Crystal	Symmetry	Case	Method	ΔE_sub [eV]
AlPt7	Fm-3m	gallium atom occupying an aluminum lattice site, 1 in every 4 substituted	BEEF-vdW	0.84
indium disilicate (In2Si2O7)	C2/m	yttrium atom occupying an indium lattice site, 1 in every 8 substituted	HSE06	-5.62